First-principles data

crystal  case  theory  remark  result
slab of Si(100)-(2×1) with one NH$_{2}$ and one H bonded to every dimer, NH$_{2}$ lining one side of the row and H the other  etch step (*Si)2(*SiH)Si(NH2) + HF(g) + H2O(g) → (*Si)2(*SiH)SiF + H2O(g) + NH3(g) (HF replacing NH2, with H2O as the proton's relay), 1.18 nm² cell  RPBE//r2SCAN+rVV10  r2SCAN+rVV10 missed its lab check on barriers  activation barrier (from the adsorbed state) 0.46 eV; transition-state energy (relative to the separated reactants) -0.13 eV; reverse barrier (from the adsorbed products) 0.90 eV; overall barrier (largest rise from any state to a later one, desorption included) 0.46 eV
amorphous SiO2 with 4.1 OH per nm²  etch step (*O)SiF3 + H2O(g) → *OH + SiF3(OH)(g) (H2O breaking the last Si-O back bond; once the site has reacted with 2 HF), at a site where one Si atom starts bonded to F at 1.57, F at 1.57, F at 1.57, O at 1.59 Å, 1.45 nm² cell  ωB97M-V//r2SCAN+rVV10  r2SCAN+rVV10 missed its lab check on barriers; one patch of a glass that a learned potential made; one site of one small amorphous model; the surface is metastable, as it has a lower form  activation barrier (from the adsorbed state) 1.55 eV; transition-state energy (relative to the separated reactants) 0.76 eV; reverse barrier (from the adsorbed products) 1.08 eV